DFT results

At the r²SCAN level, GaAl3N3Sb (P3m1) shows a DOS within ~0.2 eV of E_F of 0.126 states/eV per atom.
At the r²SCAN level, BaAg2ZnSn intermetallic (Imm2) shows a DOS within ~0.2 eV of E_F of 0.325 states/eV per atom, a Drude ħω_p (rms average over x, y and z) of 4.168 eV and a bulk resistivity × MFP, directional mean of 21.16 10⁻¹⁶ Ω m².
At the v2-sregTM level, lanthanum titanium telluride (La2TiTe) (R-3m) (on the lattice of La2IrTe) shows a DOS within ~0.2 eV of E_F of 1.181 states/eV per atom, a Fermi velocity averaged over the Fermi surface of 2.165 10⁵ m/s, a spin polarization around the Fermi energy of 34.97 % and a largest atomic spin magnetic moment of 1.357 μB.
According to AM05, V3Ge2Sn (Imm2) (remark: doubtful: it relaxed to a cell whose proportions differ from the given one's by over 8%) has a DOS within ~0.2 eV of E_F of 1.050 states/eV per atom, a spin polarization around the Fermi energy of 7.81 % and a largest atomic spin magnetic moment of 0.866 μB.
According to r²SCAN+D3(BJ), NbPd3Zn2 (P4/mmm) has a DOS within ~0.2 eV of E_F of 0.369 states/eV per atom.
According to r²SCAN, zirconium boride (Zr3B4) (Immm) (on the lattice of Nb3B4) has a DOS within ~0.2 eV of E_F of 0.389 states/eV per atom.
According to r²SCAN, BaAu2B2 (I4/mmm) (on the lattice of BaRh2B2) has a DOS within ~0.2 eV of E_F of 0.341 states/eV per atom, a Drude ħω_p (rms average over x, y and z) of 5.861 eV, an unscreened plasma energy in the basal plane of 6.650 eV, a c-axis Drude plasma frequency of 3.820 eV, a bulk resistivity × MFP, directional mean of 12.24 10⁻¹⁶ Ω m² and a resistivity–mean free path product in the basal plane of 9.583 10⁻¹⁶ Ω m².
According to r²SCAN, TiPtPd2 intermetallic (P4/mmm) (on the lattice of HfPtPd2) (remark: doubtful: the average over energy may be far from the value at the Fermi level itself, and can even change the other way) has a DOS within ~0.2 eV of E_F of 0.433 states/eV per atom and a Fermi velocity averaged over the Fermi surface of 2.360 10⁵ m/s.
At the rVV10 level, HfSeTe (P3m1) (at 3 GPa) shows a DOS within ~0.2 eV of E_F of 0.258 states/eV per atom.
At the GGA-PBEsol level, ScV2N3 (Immm) (on the lattice of ScTi2N3) shows a DOS within ~0.2 eV of E_F of 0.681 states/eV per atom, a Drude ħω_p (rms average over x, y and z) of 4.574 eV and a bulk resistivity × MFP, directional mean of 8.428 10⁻¹⁶ Ω m².
According to GAM, NbPt2 (Immm) has a DOS within ~0.2 eV of E_F of 0.604 states/eV per atom, a Fermi velocity averaged over the Fermi surface of 5.557 10⁵ m/s, a Drude ħω_p (rms average over x, y and z) of 5.795 eV and a bulk resistivity × MFP, directional mean of 9.123 10⁻¹⁶ Ω m².
At the HSE level, yttrium titanium nitride (YTi2N3) (P-3m1) (on the lattice of YZr2N3) shows a DOS within ~0.2 eV of E_F of 0.312 states/eV per atom.